Q: What does r²SCAN + T-matrix and Boltzmann transport give for H_C in 3C-carborundum [F-43m] (neutral, off-center H, 1 unpaired electron) (remark: this method missed its lab check; leaves out scattering by the defect's spin or reorientation; may not be converged in the phonon mesh)?
A: The lattice thermal conductivity at 300 K (1e17 defects/cm³) is 502 W/(m K), the lattice thermal conductivity at 300 K (1e18 defects/cm³) is 480 W/(m K), the lattice thermal conductivity at 300 K (1e19 defects/cm³) is 368 W/(m K) and the lattice thermal conductivity at 300 K (1e20 defects/cm³) is 189 W/(m K).